Calculated properties

At the DFT (r2SCAN) level, O at a vacancy of Pt near Pt on Si's site in PtSi (platinum silicide) (Pnma, #62) (remark: not checked against measurements; the crystal distorts easily, so it may depend on the cell; may not be converged with the cell's size; may depend on the cell's size) shows a formation energy relative to that of off-center O on Si's site of -0.82 eV.